DFT results

hydroxylated (101) face of α-cristobalite (SiO₂) bearing 4.9 Q³ silanols per nm², etch step (*NH)SiF(CH3)2 + HF(g) + NH3(g) → *NH2 + NH3(g) + SiF2(CH3)2(g) (HF breaking the last Si-N back bond, with NH3 as the proton's relay), computational cell spanning 1.63 nm² in the surface plane by RPBE//r2SCAN+rVV10 (remark: r2SCAN+rVV10 missed its lab check on barriers; a higher saddle may lie on the way; a proton is already shared or passed in the adsorbed state) -> reaction barrier measured from the adsorbed initial state 0.80 eV, effective barrier (largest energy rise from an earlier to a later state along the pathway, including desorption) 0.80 eV
H-covered InP(001)-2×2, reaction GaCl3(g) + H* → GaCl2* + HCl(g) (exchange with a surface group; the molecule's Cl atom bonds to the surface group's H atom, and the rest of the molecule stays on the surface) at a surface P atom, one H on each dimer, 1.39 nm² cell by ωB97M-V//r2SCAN+rVV10 (remark: not checked against measurements; the saddle may be that of another motion) -> activation energy with respect to the adsorbed reactant 2.05 eV, relative energy of the transition state (zero = separated reactants) 0.11 eV, reverse activation energy from the adsorbed products 0.13 eV, overall reaction barrier, maximum energy rise from any state to a subsequent state, including product desorption 2.26 eV